Calculated properties

Task: estimate the PBEsol result for anti-site disordering in HfSi (space group Pnma) (degree of long-range order η = 0.75, 1 for perfect order, 0 for a random alloy) (remark: the lattice partly rebuilt itself on relaxing; a cell changed shape, which a film might not allow).
Answer: typical nearest-neighbor distance d(Hf–Hf) 3.08 Å, typical nearest-neighbor distance from Hf to Si 2.66 Å and typical nearest-neighbor distance d(Si–Si) 2.43 Å